Calculated properties

[DFT (PBEsol)] CdAl2SnSb4 (space group Cm): bulk modulus = 47 GPa
[DFT (PBE)] Ti3CN2 (space group P-3m1): bulk modulus = 268 GPa
[DFT (PBE)] MgCd3Se2Te2 (space group P3m1): bulk modulus = 39 GPa
[EAM (force field)] Ni2Ag3 (space group C2/m): bulk modulus = 113 GPa